Calculations on the reaction [C4H10O3P]H* + HfCl4 → [C4H10O3P]HfCl3* + HCl at a full inhibitor layer of butylphosphonic acid (bound by BuPO3H2 + OH* → PC4H10O3* + H2O; 3.4 per nm²) on amorphous TiO2 with 4.1 OH per nm² (1.46 nm² cell) with HSE06-D3(BJ)//r2SCAN+rVV10 (remark: not checked against measurements; an unconfirmed saddle; one patch of a glass that a learned potential made) yield a saddle-point energy relative to the isolated reactants of -0.77 eV and an activation energy from the adsorbed state of 0.90 eV.
With r2SCAN, we obtain for Ir_Al in alpha-Al2O3 (in its lowest form at each charge) (remark: not checked against measurements) a relaxation volume for q = +1, EF at the VBM of 7.0 Å^3 and an Ω_rel for q = +1 with EF at the conduction-band minimum of 15.0 Å^3.
With r2SCAN, we obtain for dual cation-doped m-HfO2 (P21/c) with Y on 3.12% and Gd on 3.12% of cation sites and charge-compensating vacancies on 1.56% of O sites (stress-free, one quasi-random Hf30YGdO63 cell) (remark: not checked against measurements) a relative energy with respect to the ferroelectric Pca2_1 phase of -47.2 meV per formula unit.
With HSE06, we obtain for Mn_i migration in ordered Hf0.5Zr0.5O2 (space group Pc) (an ordered alloy, path: the lowest for long-range travel along one line, charge 0) (remark: a change of spin could lower the barrier; a rival form or path lies close; the supercell may bias an open shell's anisotropy; not checked against measurements) a lowest principal value of the elastic dipole difference, saddle point minus orientation-averaged ground state (positive = expansive) of -0.9 eV, an intermediate principal component of the activation elastic dipole, saddle point minus orientation-averaged ground state (positive if it expands the crystal) of 7.4 eV and a ΔP_max, largest principal elastic dipole of the transition state after subtracting the orientation-averaged ground-state dipole (positive for dilatation of the crystal) of 15.8 eV.
With r2SCAN molecular dynamics, we obtain for one impact of a neutral 25 eV Ar atom on Si(100)-(2×1), with one H on each dimer atom (incident along the normal, on a line that passes 0.35 Å from H 1.4 Å above the top and 0.28 Å from Si at the top, slab at 0 K, depths below the host's highest atom, negative above it) (remark: one trajectory, not a mean) a PE gain (t = 34.7 fs) of 10.73 eV, a PE gain (t = 56.9 fs) of 13.70 eV, a PE gain (t = 116.4 fs) of 19.16 eV, a PE gain (t = 182.6 fs) of 17.26 eV, a PE gain (t = 291.3 fs) of 14.93 eV and a PE gain (t = 353.5 fs) of 13.60 eV.
With r2SCAN, we obtain for the Σ3 (111)[1-10] symmetric tilt grain boundary in diamond-cubic Ge (remark: not checked against measurements; may not be converged) a work of separation into two free surfaces of 2.56 J/m².
Calculations on Si_P in 3C-GaP (charge -1, no free-carrier scattering, 1e20 defects/cm³) with r2SCAN + T-matrix and Boltzmann transport (remark: this method missed its lab check on dopants that give free carriers; the defect's scattering is probably a little low) yield a ⟨τph-def⁻¹⟩ at 0.5 THz (IFC perturbation only) of 0.00077 ns⁻¹, a ⟨τph-def⁻¹⟩ at 1 THz (IFC perturbation only) of 0.014 ns⁻¹, a ⟨τph-def⁻¹⟩ at 1.5 THz (IFC perturbation only) of 0.096 ns⁻¹, a ⟨τph-def⁻¹⟩ at 2 THz (IFC perturbation only) of 0.59 ns⁻¹ and a ⟨τph-def⁻¹⟩ at 3 THz (IFC perturbation only) of 16 ns⁻¹.
With rev-vdW-DF2, we obtain for CH3 adsorbed on Rh(111) (remark: this method missed its lab check on binding energies) a harmonic Gibbs free energy of adsorption at 10 Pa and 200 °C of -0.94 eV, a harmonic Gibbs free energy of adsorption at 10 Pa and 300 °C of -0.69 eV and a harmonic Gibbs free energy of adsorption at 10 Pa and 400 °C of -0.45 eV.
With ωB97M-V//ωB97X-D3(BJ), we obtain for the fragmentation of an isolated SiH(NCO) molecule into SiH⁻ and NCO upon electron attachment (remark: not checked against measurements) a thermochemical reaction threshold ΔE(0 K) of 3.62 eV.
With transition-state theory on optB88-vdW//r2SCAN+rVV10, we obtain for the reaction O-H* + Ru(tmm)(CO)3 → O-Ru(CO)3(tmm·H)* (Ru(tmm)(CO)3 = tricarbonyl(trimethylenemethane)ruthenium) at a full inhibitor layer of benzoic acid (bound by PhCOOH + OH* → C7H5O2* + H2O; 0.7 per nm²) on methylated amorphous SiO2 with 2.8 Si-CH3/nm² and 1.4 OH/nm² (model of SiOCH) (1.45 nm² cell, gas at 10 Pa) (remark: not checked against measurements; one patch of a glass that a learned potential made; the product can fall back, so it assumes a further step that takes 1 s; the slab may have a lower form; with estimated vibrations) a log10 of the site-normalized net reaction rate in s⁻¹ at 150 °C, with competing channels neglected of -16.4, a log10 of the site-normalized net reaction rate in s⁻¹ at 250 °C, with competing channels neglected of -15.9 and a log10 of the site-normalized net reaction rate in s⁻¹ at 350 °C, with competing channels neglected of -15.6.
Calculations on GaN (P63mc) with Te on 2.08% of the N sites (9.2×10²⁰ cm⁻³) (periodic array of neutral dopants, at the undoped r2SCAN lattice, no spin-orbit coupling) with r2SCAN (remark: not checked against measurements) yield a ratio of doped to pristine band group velocity at the Fermi level, with supercell folding corrected for of 0.97, a Bloch character of the unfolded band at the Fermi energy of 88 %, a Te contribution to the band at the Fermi level of 0.6 % and a projected weight of the undoped band on the atom to be replaced, at the Fermi surface of 1.4 %.
With ωB97X-D3(BJ), we obtain for gaseous Bi(SiH3) (name: (silyl)bismuth) a Hirshfeld partial charge on bismuth of 0.07 e, a silyl group charge (Hirshfeld) of -0.07 e, a Hirshfeld atomic spin population of bismuth of 1.85 and a Hirshfeld spin on the silyl ligand of 0.15.
With r2SCAN-D4/SMD//B3LYP-D4, we obtain for the H3PO4-assisted aqueous reaction of H2O with the ring cluster Si(NH2)2NH(SiH2NH) (a model of silicon nitride) that breaks the Si–N bond of Si(NH2)2-NH (3 further explicit waters, etchant at 1 mol/L, associative path) (remark: this method missed its lab check) a complexation free energy at 25 °C (reactant complex minus separated reactants) of -3.5 kJ mol⁻¹, an activation free energy from the separated reactants to the first transition state (Si–O bond formation) at 25 °C of 6.6 kJ mol⁻¹, a relative free energy ΔG of the adduct IM1 at 25 °C (separated reactants taken as zero) of -42.8 kJ mol⁻¹, a TS2 free energy vs. free reactants (2 H transfers, 25 °C) of -48.5 kJ mol⁻¹, a Gibbs free energy of the second intermediate (adduct) relative to the separated reactants at 25 °C of -91.1 kJ mol⁻¹ and a ΔG‡ of TS3 (step with 2 H transfers) with respect to the separated reactants at 25 °C of -73.8 kJ mol⁻¹.
With HISS, we obtain for a C dangling bond (backed by three Si, a C adatom over a second-layer C) near the interface of SiO2 on the polar faces of 4H-SiC (0.4 Å into the amorphous SiO2 from interface 1, the Si face, (0001), of 4H-SiC against SiO2) (remark: one site in one model; one charge is only metastable; the same calculation in HSE06 missed its lab check) an ε(0/-1) − E_VBM, 4H-SiC of 3.79 eV.
Calculations on graphene-adsorbed CH4 (free-standing sheet, no substrate) (coverage 0.77 per nm², intact) with r2SCAN+rVV10 yield a slab deformation energy of 0.00 eV, a distortion energy of the adsorbate, E_dist,ads of 0.00 eV, an interaction energy (E_int) of the distorted fragments, adsorbate and surface of -0.13 eV, a nonlocal dispersion contribution to the adsorption energy of -0.08 eV, a zero-point energy change upon adsorption (ΔZPE) of 0.02 eV and a highest adsorbate harmonic frequency of 3144 cm⁻¹.
Calculations on Zr5Sb3As (space group P63/mcm) (r2SCAN structure) with HSE06 + Boltzmann transport with a constant mean free path (remark: not checked against measurements) yield a transverse orbital magnetoresistance ratio averaged over three axes for field times mean free path of 100 T nm of 4.9 %, a transverse orbital magnetoresistance ratio averaged over three axes for field times mean free path of 1000 T nm of 98 %, an orbital LMR at B × MFP = 100 T nm (mean of three axes) of 2.9 % and an orbital LMR at B × MFP = 1000 T nm (mean of three axes) of 34 %.
Calculations on the gas-phase reaction GeCl3(NHiPr) → GeHCl3 + HN=CMe2 with ωB97M(2)//PBE0-D3(BJ) (remark: not checked against measurements) yield a reaction enthalpy ΔHr at T = 298 K of 105.5 kJ mol⁻¹.
With r2SCAN+rVV10, we obtain for dual cation-doped m-HfO2 (P21/c) with La on 3.12% and Al on 3.12% of cation sites and charge-compensating vacancies on 1.56% of O sites (stress-free, one quasi-random Hf30LaAlO63 cell) (remark: not checked against measurements) a minimum pseudocubic lattice parameter of 5.096 Å, an intermediate pseudocubic lattice constant of 5.171 Å and a length of the longest pseudocubic cell edge of 5.278 Å.
With PBEsol, we obtain for polar orthorhombic (Pca21) ZrO2 with Gd on 12.5% of the cation sites and Ta on 12.5% of the cation sites (stress-free, one quasi-random Zr24Gd4Ta4O64 cell, uniform polarization reversal with oxygen crossing the cation planes, through Pbcm) (remark: the same calculation in r2SCAN+rVV10 missed its lab check; real films switch at far lower fields) an intrinsic coercive field for forward switching, from the steepest slope of the energy path of 14.1 MV/cm and a backward intrinsic coercive field (maximum-slope estimate from the switching path) of 15.1 MV/cm.
With optB88-vdW//rev-vdW-DF2, we obtain for an adlayer of SiF on Si-terminated TaSi2(10-12) (1.53 nm² cell) (remark: not checked against measurements; the surface itself rearranges; lies above a mixture of thinner and denser layers in rev-vdW-DF2) a ΔEf per adsorbate at θ = 5.9 nm⁻² (ref. HF(g), SiH4(g), H2(g)) of -1.53 eV.
With HSE06, we obtain for a Ga atom (bonded to 4 N at 1.93 to 1.99 Å; 1.7 Å into the GaN from the interface) in a stack of (1-100) GaN capped with Si3N4 (remark: one small model of the interface) an IAO atomic charge of gallium in the electronic ground state of 0.85 e.
With r2SCAN-D4//PBE0-D3(BJ), we obtain for the gas-phase reaction W(NEtMe)6 + NH3 → W(NH2)(NEtMe)5 + HNEtMe (remark: not checked against measurements) a reaction enthalpy ΔHr at T = 298 K of -5.4 kJ mol⁻¹.
Calculations on an O atom (bonded to 1 Ga and 3 Zn; 3.79 Å from the defect) at an O vacancy (charge +2; the missing O was bonded to 1 In, 1 Ga and 1 Zn; nearest metals Zn at 2.4 Å, In at 2.5 Å, Ga at 2.7 Å, Zn at 3.0 Å and In at 3.2 Å) in low-density amorphous structure of InGaZnO4 at 5.53 grams per cubic centimetre with r2SCAN (remark: not checked against measurements; a learned potential made the glass; without the cell's charged background, about 0.2 eV higher per unit of positive charge; with the core hole its sign may differ) yield an initial-state oxygen 1s core-electron binding energy minus its mean value in the film without defects of 0.87 eV and an initial-state O 1s core-level binding energy shift relative to the same atom in the defect-free structure of 0.36 eV.
With r2SCAN on r2SCAN+rVV10 geometries, we obtain for an S atom (in C2H5S; bonded to C, and to 2 La of the surface; accepting an H bond from O) of the adsorbed product of the step OH* + EtSH → SEt* + H2O on (0001) face of hexagonal-phase La2O3 after hydroxylation, with OH at an areal density of 10.0 nm⁻² (coverage 0.83 per nm²) (remark: one of several forms of this termination; the surface is metastable, as it has a lower form; the product may have lower forms; a little less sure, as it converged slowly) a final-state partial charge on S from Bader analysis, including the charge of the core hole of -0.34 e and a ΔN_Bader of the adsorbate (core-hole state minus ground state, overestimates charge transfer) of 0.23.
Calculations on a pair of neutral Al and In atoms in vacuum (lowest electronic state found, the interaction energy over the bare nuclei's repulsion) with scalar-relativistic r2SCAN (remark: not checked against measurements) yield a screening function φ(0.5 Å) of 0.0655, a screening function φ(0.6 Å) of 0.0453, a screening function φ(0.7 Å) of 0.0328, a screening function φ(0.8 Å) of 0.0239, a screening function φ(0.9 Å) of 0.0167 and a screening function φ(1 Å) of 0.0116.
With ωB97M-V/SMD//B3LYP-D4 with no outer waters, we obtain for [Cu(NH2OH)(H2O)3]⁺ in aqueous solution (roughly seesaw, singlet, ligand bound by 1 amine N, protonated at O on N; ligand, in any protonation state: hydroxylamine) an intrinsic atomic orbital (IAO) charge of the Cu atom of 0.72 e, a net charge on the NH2OH ligand from IAO population analysis of 0.06 e, a ⟨q_IAO⟩ of the H₂O ligands of 0.07 e and a maximum hydrogen IAO charge of 0.438 e.
With ωB97X-D3(BJ), we obtain for gaseous TiMeF3 (name: trifluoro(methyl)titanium) a ZPVE of 1.148 eV, a smallest harmonic wavenumber of 124 cm⁻¹ and a highest vibrational frequency in the harmonic approximation of 3151 cm⁻¹.
Calculations on the reaction Ca-O + H2O → Ca-OH + H-O of one molecule with one Ca-O bond in non-crystalline CaMgSi2O6 (at one 2.27 Å bond picked as typical, with the attacked Ca bonded to 6 O, and the leaving O to 1 Si and 2 Ca at angles of 117° and 135° to the bond) with r2SCAN on r2SCAN+rVV10 geometries (remark: barely checked against measurements; a learned potential made the glass; other bonds change too; probably about 0.2 eV too low, to judge by coupled cluster on molecules; the search is unsure in glasses with a metal; the attacked bond doesn't fully break) yield a barrier height ΔE‡ relative to the infinitely separated molecule and glass of 1.42 eV.
Calculations on the gas-phase dissociation SiClBrI2 → SiClBrI + I with B2GP-PLYP-D3(BJ)//ωB97X-D3(BJ) (remark: not checked against measurements) yield a 0 K bond dissociation energy of 2.93 eV.
Calculations on the splitting of surface-bound H2O into adsorbed OH and one hydrogen adatom on the silicon-terminated (111) face of CoSi2 precovered with 10.8 oxygen atoms per square nanometer (1.12 nm² cell) with harmonic transition-state theory on rev-vdW-DF2 (remark: this method missed its lab check on clean surfaces' barriers; the layer has a lower arrangement that the search missed; the barrier may be too high, as the path starts above the reactants' lowest state; the surface itself rearranges; counts from the reactant's rearranged layer; the top may be too high, as its layer is in a higher form than the reactant's; may include a further rebuilding of the surface; may be too fast, as any rise to the separated fragments isn't counted) yield a log10(reaction probability per collision from the gas) at 300 °C, site blocking by the layer ignored of -9.9.
With ωB97M-V/C-PCM//B3LYP-D4 with no outer waters, we obtain for ligand exchange between [Si(C2H4NO2)(OH)4]⁻ and C2H5NO2 yielding [Si(C2H4NO2)2(OH)3]⁻ and H2O in aqueous solution (ligand, in any protonation state: glycinate) (remark: not checked against measurements, and ωB97M-V/SMD's mean absolute error on binding constants is 8.1 log units) a log K value for the reaction at 25 °C of -2.9.
Calculations on the gas-phase reaction TaF4(NMe2) → TaF4 + NMe2 with a collision-limit estimate on ωB97M-V//PBE0-D3(BJ) (remark: not checked against measurements) yield an upper bound on log10(k∞/s⁻¹) at 200 °C of -19.4, an upper bound on log10(k∞/s⁻¹) at 300 °C of -12.6 and an upper bound on log10(k∞/s⁻¹) at 400 °C of -7.9.